Computed values

According to r2SCAN+rVV10, ZrO2 (polar orthorhombic Pca2₁) doped with Sr on 3.12% of the cation sublattice and charge-balanced by vacancies on 1.56% of O sites ((111) film, biaxial strain ε = -1%, one quasi-random cation arrangement in a Zr31SrO63 cell) has a CN_eff(Sr) of 6.3, a mean Sr bond length of 2.436 Å, a CN_eff(Zr) of 6.7, a mean Zr bond length of 2.137 Å, a CN_eff(O) of 3.4 and a mean O bond length of 2.138 Å.